Simulation summary

With AM05, we obtain for Hf3FeRh2 (#123) (+2.4% biaxial strain in the (001) plane) a net moment of 0.11 μB per atom.